Computed values

When a Ga atom (neighbours O at 1.84, 1.90 and 1.94 Å; H at 1.69 Å; nearest metal Ga at 2.82 Å; 1.66 Å from the defect) at an O vacancy holding one H (charge 0; as H on metal; the missing O was bonded to 3 Ga; nearest metals Ga at 1.7 Å, Ga at 2.0 Å, Ga at 2.2 Å, Ga at 3.0 Å and Ga at 3.4 Å) in amorphous Ga2O3 is calculated with HSE06 on r2SCAN geometries (remark: not checked against measurements; a learned potential made the glass; this method's Ga and In couplings were 30 to 70% too small in two measured radicals; the isotropic part lacks core polarization; this form is never the stable one in HSE06), the isotropic hyperfine coupling a_iso of gallium-69 is 851 MHz, the ⁶⁹Ga hyperfine tensor eigenvalue closest to zero is 806 MHz, the intermediate-magnitude principal value of the ⁶⁹Ga hyperfine tensor is 819 MHz and the ⁶⁹Ga hyperfine principal value (largest in magnitude) is 928 MHz.